Calculations on C (100) [Fd-3m] deposited on Cs2Se3 (010) [Cmc21] with r2SCAN+rVV10 with HSE06 band edges yield a valence band step from Cs2Se3 to C of -1.35 eV and a conduction band step from Cs2Se3 to C of 2.32 eV.

Calculations on a Nb3Sn contact on SiGe (110) with r2SCAN with HSE06 band edges (remark: this method failed its lab check) yield an n-type Schottky barrier of 0.61 eV and a p-type Schottky barrier of 0.42 eV.